Computed values

Rh(100) surface with adsorbed Rh(acac)2, acac: acetylacetonate / RPBE//rev-vdW-DF2 (remark: the same calculation in rev-vdW-DF2 missed its lab check) / formation energy ΔE$_f$ with respect to solid rhodium and gaseous CH$_4$, H$_2$O and H$_2$: 13.60 eV
amorphous indium gallium zinc oxide (In:Ga:Zn = 2:1:1 in atomic ratio) with interstitial chlorine, mean across sites, E$_F$ at CBM, reservoir ½Cl$_2$ / r²SCAN (remark: a learned potential made the glass; not checked against measurements) / E^f (q = -1): -0.98 eV